DFT results

formula; symmetry; functional; result
LaMg2Ni2; C2/m; r2SCAN; "nearest neighbours (Ni–Ni) 2.38 Å; nearest neighbours (Mg–Ni) 2.67 Å; nearest neighbours (La–Ni) 2.93 Å"
Cs6TiS4; P6_3mc, #186; r²SCAN+rVV10; "nearest neighbours (Ti–S) 2.38 Å; nearest neighbours (Cs–S) 3.48 Å"
CoCu14In; Amm2, #38; r2SCAN; "nearest neighbours (Cu–Cu) 2.50 Å; nearest neighbours (Co–Cu) 2.54 Å; nearest neighbours (Cu–In) 2.57 Å"
CsNiTiOF5; Imma, #74; r²SCAN+U; "nearest neighbours (Ti–O) 1.86 Å; nearest neighbours (Ti–F) 1.94 Å; nearest neighbours (Ni–F) 1.98 Å; nearest neighbours (Cs–F) 3.11 Å"
NbPt9Cu2; P4/mmm; r2SCAN; "nearest neighbours (Pt–Cu) 2.70 Å; nearest neighbours (Pt–Pt) 2.74 Å; nearest neighbours (Nb–Pt) 2.77 Å"
KNaMg2P2; P4mm, #99; r2SCAN; "nearest neighbours (Mg–P) 2.61 Å; nearest neighbours (K–P) 3.18 Å; nearest neighbours (Na–P) 3.28 Å"
Nd5Fe2B6; R-3m, #166; r2SCAN; "nearest neighbours (B–B) 1.81 Å; nearest neighbours (Fe–B) 2.15 Å; nearest neighbours (Nd–B) 2.74 Å; nearest neighbours (Nd–Fe) 3.00 Å"
CeBiCl6; C2/m, #12; r²SCAN+rVV10; "nearest neighbours (Bi–Cl) 2.70 Å; nearest neighbours (Ce–Cl) 2.74 Å"